crystal	space group	system	method	result
GaSb	P4/mmm, #123	constrained to the AlSb lattice	GGA-PBEsol	mean nearest-neighbour distance 3.052 Å; avg. NN distance at the Ga site (14 neighbors) 3.253 Å
GaN	I-4m2, #119	constrained to the MnN lattice	GGA-PBE	mean nearest-neighbour distance 1.863 Å; avg. NN distance at the Ga site (4 neighbors) 1.863 Å